Simulation summary

PbZrO3 (Amm2), +0.5% biaxial strain in the (010) plane by DFT-PBEsol => calculated band gap 2.60 eV
AlN (aluminum nitride) (Fm-3m, cubic) by LAK => calculated band gap 5.79 eV [observed: AlN (phase not stated): band gap 6.2 eV (extrapolated to 0 K, Varshni fit)]